Si2C3 (Cm), neutral Si vacancy (site 4 of 4), 50-atom cell, Si-rich / rVV10 (remark: doubtful: it includes the strain energy of another functional's geometry) / energy of formation: 4.72 eV
Ti2RuRh (Fm-3m, No. 225), v(Ti)[0] defect, 32-atom supercell, referenced to the pure elements / r²SCAN / energy of formation: 1.96 eV